Computed values

| Crystal | Symmetry | System | Method | Remark | Result |
|---|---|---|---|---|---|
| Al2 Ga1 N3 | Cm, #8 | - | GGA-PBE | - | unit-cell edge length a 11.57 Å; cell parameter along the b axis 3.158 Å; c 7.477 Å |
| Al1 Mg1 Sc2 (110) surface | Fm-3m, #225 | 7.3 Å film | GGA-PBE | - | vacuum work function 3.96 eV |
| C2 Mn7 V1 | P4/mmm, #123 | - | LDA | doubtful | density of states N(E) averaged over approximately E$_F$ ± 0.4 eV 0.932 states/eV per atom; electron spin polarization in an energy window around E$_F$ 18.60 %; largest atomic spin magnetic moment 2.375 μB |
| Cd2 S3 Zn1 | Cmc2$_1$, #36 | - | LDA | - | V/N 22.3 Å3/atom |